How well do first-principles methods describe plumbojarosite (PbFe6(SO4)4(OH)12)?

### Density
| source | value | notes |
|---|---|---|
| expt. | 3.64 g/cm³ | plumbojarosite |
| expt. | 3.65 g/cm³ | plumbojarosite |
| r2SCAN+U+rVV10 | 3.65 g/cm³ | calculated |